Computed values

According to TASK on r²SCAN+rVV10 geometries, HfS2(P-3m1):Re_Hf 4.17%, 6.2×10²⁰ cm⁻³ (bulk layered material, ordered neutral dopants, lattice constants fixed at pristine r2SCAN+rVV10 values, SOC neglected) (remark: not checked against measurements) has a proportion of the CBM wavefunction residing on Re of 16 % and an E_c(minority spin) − E_c(majority spin) of -0.186 eV.